First-principles data

optB88-vdW//r2SCAN+rVV10 gives the reaction HfCp2Me2 → C12H15Hf* + H* (by C-H scission; HfCp2Me2 = bis(cyclopentadienyl)dimethylhafnium) at a full inhibitor layer of (dimethylamino)trimethylsilane (bound by SiMe3(NMe2) → SiC5H14N* + ½ H2; 1.9 per nm²) on Ru (0001), bare (1.57 nm² cell) (remark: not checked against measurements; the inhibitors move aside, over an unknown barrier) an energy of the transition state with respect to the separated reactants of -0.01 eV, an activation energy from the adsorbed state of 0.74 eV, a change in transition-state energy on inhibition, inhibited minus uninhibited, most favourable site on each surface of 0.95 eV and an energy of the adsorbed products relative to the separated reactants of -0.81 eV.
HSE06-D3(BJ)//r2SCAN+rVV10 predicts that the reaction O-H* + Hf(NEtMe)4 → O-Hf(NEtMe)3* + HNEtMe (Hf(NEtMe)4 = tetrakis(ethylmethylamido)hafnium) on amorphous InGaZnO4 surface with an OH density of 6.9 nm⁻² (2.33 nm² cell) (remark: r2SCAN+rVV10 missed its lab check on barriers; one patch of a glass that a learned potential made; other bonds change too; the slab has a lower form) has an energy of the transition state with respect to the separated reactants of -2.45 eV.
r2SCAN+rVV10 predicts that the reaction [C5H7O2]* + Mo(CO)6 → [C5H7O2]Mo(CO)5* + CO at a full inhibitor layer of acetylacetone (enol) (bound by Hacac → C5H7O2* + ½ H2; 3.4 per nm²) on TiN (100), bare (1.78 nm² cell) (remark: not checked against measurements; from a constrained structure, not a true saddle) has an energy of the transition state with respect to the separated reactants of 3.62 eV.
rev-vdW-DF2//r2SCAN+rVV10 predicts that the reaction O-H* + MoO2(acac)2 → O-MoO2(acac)* + Hacac (MoO2(acac)2 = bis(acetylacetonato)dioxomolybdenum) at a full inhibitor layer of bis(dimethylamino)dimethylsilane (bound by SiMe2(NMe2)2 + H* → SiC4H12N* + C2H7N; 1.8 per nm²) on amorphous Al2O3 with 7.2 OH per nm² (1.11 nm² cell) (remark: not checked against measurements; a higher saddle may lie on the way; an unconfirmed saddle; one patch of a glass that a learned potential made; the slab has a lower form) has an energy of the transition state with respect to the separated reactants of 0.27 eV.
ωB97M-V//r2SCAN+rVV10 gives the reaction O-H* + Hf(NMe2)4 → O-Hf(NMe2)3* + HNMe2 (Hf(NMe2)4 = tetrakis(dimethylamido)hafnium) at a full inhibitor layer of FC6H4NH2 (bound by FC6H4NH2 + OH* → C6H5NF* + H2O; 3.3 per nm²) on amorphous HfO2 surface with an OH density of 6.7 nm⁻² (1.19 nm² cell) (remark: not checked against measurements; a surface atom is drawn up, over an unknown barrier; from a constrained structure, not a true saddle; one patch of a glass that a learned potential made; the inhibitors move aside, over an unknown barrier) an energy of the transition state with respect to the separated reactants of -0.08 eV, an activation energy from the adsorbed state of 0.86 eV and a change in transition-state energy on inhibition, inhibited minus uninhibited, most favourable site on each surface of 2.05 eV.
optB88-vdW//r2SCAN+rVV10 predicts that the reaction [C4H9S]* + HfCp(NMe2)3 → NMe2* + [C4H9S]Hf(C5H5)(NMe2)2 (HfCp(NMe2)3 = (cyclopentadienyl)tris(dimethylamido)hafnium) at a full inhibitor layer of butanethiol (bound by BuSH → C4H9S* + ½ H2; 6.1 per nm²), less one molecule per cell, on bare W(110) (1.48 nm² cell) (remark: not checked against measurements; from a constrained structure, not a true saddle; the reference layer relaxed to a lower form) has an energy of the transition state with respect to the separated reactants of 7.39 eV and an activation energy from the adsorbed state of 8.22 eV.
optB88-vdW//r2SCAN+rVV10 predicts that the reaction [C8H18O3P]* + Ru(tmm)(CO)3 → [C8H18O3P]Ru(tmm)(CO)2* + CO (Ru(tmm)(CO)3 = tricarbonyl(trimethylenemethane)ruthenium) at a full inhibitor layer of octylphosphonic acid (bound by OctPO3H2 + OH* → PC8H18O3* + H2O; 4.1 per nm²), less one molecule per cell, on amorphous SiO2 surface with an OH density of 4.1 nm⁻² (1.45 nm² cell) (remark: not checked against measurements; an unconfirmed saddle; one patch of a glass that a learned potential made; the reference layer relaxed to a lower form; the slab has a lower form) has an energy of the transition state with respect to the separated reactants of 1.42 eV and an activation energy from the adsorbed state of 2.18 eV.
optB88-vdW//r2SCAN+rVV10 predicts that the reaction [C8H17O3P]H* + Hf(NMe2)4 → [C8H17O3P]Hf(NMe2)3* + HNMe2 (Hf(NMe2)4 = tetrakis(dimethylamido)hafnium) at a full inhibitor layer of octylphosphonic acid (bound by OctPO3H2 + NH2* → PC8H18O3* + NH3; 4.3 per nm²), less one molecule per cell, on amorphous Si3N4 with 4.3×10¹⁴ cm⁻² NH2 and 4.3×10¹⁴ cm⁻² NH (1.16 nm² cell) (remark: not checked against measurements; from a constrained structure, not a true saddle; its edge-sharing tetrahedra may be unusually reactive; one patch of a glass that a learned potential made; the reference layer relaxed to a lower form; the slab has a lower form) has an energy of the transition state with respect to the separated reactants of 0.34 eV and an activation energy from the adsorbed state of 1.26 eV.
rev-vdW-DF2//r2SCAN+rVV10 predicts that the reaction [C4H3S]* + Ru(tmm)(CO)3 → [C4H3S]Ru(tmm)(CO)2* + CO (Ru(tmm)(CO)3 = tricarbonyl(trimethylenemethane)ruthenium) at a full inhibitor layer of thiophene (bound by thiophene → C4H3S* + ½ H2; 4.7 per nm²) on Cu (111), bare (1.48 nm² cell) (remark: not checked against measurements; a higher saddle may lie on the way; from a constrained structure, not a true saddle; other bonds change too; the constraint may raise the top) has an energy of the transition state with respect to the separated reactants of 1.88 eV and an activation energy from the adsorbed state of 2.33 eV.
HSE06-D3(BJ)//r2SCAN+rVV10 with a ωB97M-V cluster correction gives the reaction Si-H* + Hf(MeCp)2Me(OMe) → Si-Hf(MeCp)2(OMe)* + CH4 (Hf(MeCp)2Me(OMe) = methoxo(methyl)bis(methylcyclopentadienyl)hafnium) on 4H-SiC(0001), with one H on each top Si atom (0.98 nm² cell) (remark: r2SCAN+rVV10 missed its lab check on barriers; a lower path may exist; on the hexagonally stacked one of this polytype's two terraces) an energy of the transition state with respect to the separated reactants of 1.99 eV.
optB88-vdW//r2SCAN+rVV10 gives the reaction [C4H9S]* + Ta(NtBu)(NMe2)3 → NMe2* + [C4H9S]Ta(NtBu)(NMe2)2 (Ta(NtBu)(NMe2)3 = (tert-butylimido)tris(dimethylamido)tantalum) at a full inhibitor layer of butanethiol (bound by BuSH → C4H9S* + ½ H2; 5.9 per nm²) on bare Mo(110) (1.54 nm² cell) (remark: not checked against measurements; a surface atom is drawn up, over an unknown barrier; an inhibitor lifts off the surface, over an unknown barrier; from a constrained structure, not a true saddle) an energy of the transition state with respect to the separated reactants of 7.79 eV and an activation energy from the adsorbed state of 8.64 eV.
HSE06-D3(BJ)//r2SCAN+rVV10 gives the reaction Mo(C6H6)2 → Mo(C6H6)* + C6H6 on amorphous TiO2 surface with an OH density of 4.1 nm⁻² (1.46 nm² cell) (remark: r2SCAN+rVV10 missed its lab check on barriers; a lower path may exist; a spin crossing wasn't calculated; a structure isn't fully relaxed; one patch of a glass that a learned potential made; the saddle covers only part of the step; the saddle may be that of another motion) an energy of the transition state with respect to the separated reactants of -0.41 eV.
HSE06-D3(BJ)//r2SCAN+rVV10 gives the reaction HfCl4 → HfCl3* + Cl* at a full inhibitor layer of (dimethylamino)trimethylsilane (bound by SiMe3(NMe2) + H* → SiC3H9* + C2H7N; 2.8 per nm²) on wurtzite ZnO(0001) surface hydroxylated with 5.6 OH/nm² at bridging sites (1.44 nm² cell) (remark: not checked against measurements; the polar slab has an unscreened field) an energy of the transition state with respect to the separated reactants of 0.58 eV and an activation energy from the adsorbed state of 1.01 eV.